DFT results

r2SCAN run on cubic Ta4InSe4S4 (F-43m, #216), (001) face, 10.4 Å thin film finished: surface energy σ = 0.29 J/m²
HSE06 run on hexagonal Zr3Rh2PdAl3 (P-62m, #189), (10-10) face, 6.2 Å thin film (remark: doubtful: it includes the strain energy of another functional's geometry) finished: surface energy σ = 2.19 J/m²
HSE06 run on V4W5 (C2/m), (010) surface, 8.6 Å film (remark: doubtful: it includes the strain energy of another functional's geometry) finished: surface energy σ = 3.36 J/m²
r²SCAN+SOC run on monoclinic CsHgBrI2 (P21/m, #11), (001) face, 8.2 Å thin film (remark: doubtful: it includes the strain energy of another functional's geometry) finished: surface energy σ = 0.06 J/m²
TM run on tetragonal Ir8Al (I4/mmm, #139), (001) face, 7.7 Å thin film (remark: doubtful: it includes the strain energy of another functional's geometry) finished: surface energy σ = 3.31 J/m²
HSE06 run on chalcopyrite GaAlAs2, (110) face, 6.0 Å thin film finished: surface energy σ = 0.80 J/m²
r²SCAN+rVV10+SOC run on orthorhombic Ti3MoPt (Cmcm, #63), (110) face, 8.5 Å thin film (remark: doubtful: it includes the strain energy of another functional's geometry) finished: surface energy σ = 2.74 J/m²
PBEsol run on tetragonal ScHf2Si2 (P4/mbm, #127), (100) face, 14.0 Å thin film finished: surface energy σ = 2.30 J/m²
r²SCAN+D3(BJ)-ATM run on monoclinic GaAl2PSb2 (Cm, #8), (010) face, 10.5 Å thin film finished: surface energy σ = 0.78 J/m²
PBEsol run on orthorhombic KAs (P212121, #19), (001) face, 5.8 Å thin film finished: surface energy σ = 0.22 J/m²
HISS+SOC run on Li2BaGeO4 (I-42m), (100) surface, 5.4 Å film (remark: doubtful: it includes the strain energy of another functional's geometry) finished: surface energy σ = 0.76 J/m²
LDA run on monoclinic silver gallium telluride (P21/c, #14), (010) face, 4.1 Å thin film (remark: doubtful: it includes the strain energy of another functional's geometry) finished: surface energy σ = 0.37 J/m²
HSE06 run on Sc3NiAl5 (P-62m), (10-10) surface, 11.6 Å film (remark: doubtful: it includes the strain energy of another functional's geometry) finished: surface energy σ = 1.65 J/m²
PET-OMat-S (machine-learned potential) run on cubic Ni4AgS8 (F-43m, #216), (001) face, 9.6 Å thin film finished: surface energy σ = 0.27 J/m²
PBEsol run on hexagonal VCo3 (P63/mmc, #194), (0001) face, 12.0 Å thin film (remark: doubtful) finished: surface energy σ = 3.02 J/m²
r²SCAN+rVV10 run on tetragonal CaLaCo4Ge4 (P4/mmm, #123), (101) face, 11.1 Å thin film (remark: doubtful: it includes the strain energy of another functional's geometry) finished: surface energy σ = 1.77 J/m²